DFT results

Q: What does DD-PBE0 on HSE06 geometries give for the (Se_Si–v_Si) defect complex in elemental silicon (charge 0, spin 1, about C3v symmetry, nucleus: Si with 4 Si at 2.36 to 2.37 Å, 3.99 Å from the atom with the most spin, mean of 6 alike) (remark: the ground state is unsure; the isotropic part lacks core polarization)?
A: The isotropic ²⁹Si hyperfine coupling a is -11.3 MHz and the axial ²⁹Si hyperfine coupling b (A∥ = a + 2b) is -1.99 MHz.

Task: estimate the r2SCAN ΔSCF result for the point defect F_O in rhombohedral lanthanum aluminium oxide (R-3c) (charge +1, atom: Al with 5 O at 1.82 to 1.88 Å and 1 F at 2.02 Å, 2.0 Å from the defect) (remark: such values missed their lab check, which had only other elements).
Answer: core-level Al 2p binding-energy shift (relative to the perfect crystal) 0.41 eV, initial-state part of the Al 2p shift (relative to the perfect crystal) 0.37 eV and final-state (screening) part of the Al 2p shift (relative to the perfect crystal) 0.04 eV

Q: What does r2SCAN-D4//ωB97X-D3(BJ) give for the gas-phase dissociative ionization e⁻ + SiH3(NH2) → SiH3⁺ + NH2 + 2 e⁻ (remark: not checked against measurements)?
A: The thermochemical threshold energy at 0 K is 12.39 eV.

Task: estimate the r2SCAN+rVV10 result for HF/In2O3(111) (bixbyite phase, coverage 6.8 nm⁻², clean starting surface) (1.78 nm² surface cell) (remark: a rebuilt layer, which a real surface needn't reach).
Answer: mean Bader charge (added H bonded to 1 O) 0.64 e and mean H-O bond length (added H bonded to 1 O) 0.983 Å

Q: What does r2SCAN+rVV10 give for 1H-WS2 monolayer, free-standing, with two side-by-side S vacancies in the upper S plane and one Y atom (remark: not checked against measurements)?
A: The barrier to pass through the sheet from where it lands (from above) is 5.94 eV and the barrier to pass through the sheet from where it lands (from below) is 3.45 eV.

Q: What does r2SCAN+rVV10//rev-vdW-DF2 give for the splitting of the NO adsorbate into nitrogen and oxygen adatoms on the silicon-terminated (011) face of IrSi (unit-cell edges b < a < c) (remark: not checked against measurements)?
A: The reaction energy (each species adsorbed separately) is -1.10 eV.

Task: estimate the RPBE//r2SCAN+rVV10 result for the etch step (*O)3SiF + HF(g) + iPrOH(g) → (*O)2SiF2 + *OH + CH3(CH(CH3)(OH))(g) (HF breaking the Si-O back bond, with iPrOH as the proton's relay) on α-cristobalite SiO2(101) with 4.9 single silanols per nm² (1.63 nm² cell) (remark: not checked against measurements).
Answer: co-adsorption energy of both molecules before reaction (negative if bound) -0.46 eV, reaction energy (from the separated reactants to the separated products) 0.49 eV, reaction energy (from the separated reactants to the separated products, at the best site found) -0.06 eV and reaction energy (from the separated reactants to the adsorbed products, before desorption) 0.43 eV

Q: What does DFT-HSE06 give for the (Mg_Ga–v_O) defect complex in β-gallium sesquioxide (charge 0, spin 1/2, on the O site with 3 Ga at a mean 1.91 Å and the Ga site with 6 O at a mean 2.00 Å, about C1 symmetry, nucleus: O with 3 Ga at 1.84 to 1.95 Å, 1.85 Å from the atom with the most spin) (remark: this charge is never the stable one)?
A: The net p spin on the atom (in its PAW sphere) is 0.049 electrons.

Task: estimate the PBE0-D3(BJ)//ωB97X-D3(BJ) result for the gas-phase silylation SnCl2 + Si2H6 → Sn(SiH3)Cl + SiH3Cl (remark: not checked against measurements).
Answer: activation enthalpy at 298 K (from separated reactants, singlet path) 100.7 kJ/mol

Q: What does ωB97M-V/C-PCM//B3LYP-D4 give for Si-N bond scission by aqueous H2SO4 in Si(OH)3-NH2 (a model cluster for Si3N4) (associative route in 1 M pre-associated etchant with 3 extra explicit solvent waters) (remark: this method missed its lab check; in ωB97M-V/SMD it lies below a neighboring minimum, so is no barrier from that side)?
A: The Gibbs energy of the first transition state relative to the separated reactants (Si-O forms and H transfer, 25 °C) is -35.2 kJ/mol.

Task: estimate the transition-state theory on PBE0-D3(BJ) result for the gas-phase reaction TiCp(OMe)3 + H2 → TiH(OMe)3 + CpH (remark: not checked against measurements).
Answer: log10 of the rate per molecule in s⁻¹ under 100 Pa of the co-reactant (200 °C) -16.0, log10 of the rate per molecule in s⁻¹ under 100 Pa of the co-reactant (300 °C) -12.5 and log10 of the rate per molecule in s⁻¹ under 100 Pa of the co-reactant (400 °C) -10.1

Task: estimate the ωB97M-V//ωB97X-D3(BJ) result for the ligand redistribution IrH(CO)4(g) + Al(CH3)3(g) → Ir(CH3)(CO)4(g) + AlH(CH3)2(g) (remark: not checked against measurements).
Answer: activation enthalpy at 298 K (from separated reactants, singlet path) 181.3 kJ/mol